Calculations on Al boundary self-diffusion along the Σ5 (210)[001] symmetrical tilt GB in fcc Al with r2SCAN meta-GGA (remark: this method missed its lab check) yield an Al vacancy migration energy along [001] of 0.37 eV, an Al vacancy migration energy along [1-20] of 0.37 eV and an Al self-interstitial Em ∥ [001] of 0.38 eV.
With RPBE, we obtain for Al self-diffusion along the coincidence interface of Al(111) with N-terminated TiN(111) (lattices matched 13:12 by surface cells, in-plane rotation 16.1°, TiN lattice strained to fit by -1.7% and -1.7%) (remark: the same calculation in r2SCAN missed its lab check; an idealized interface; may depend on the cell's width; the interface's composition is only metastable; the clean interface may be only metastable) an Al vacancy migration energy along [-101] of 1.21 eV and an Al vacancy migration energy along [1-21] of 1.21 eV.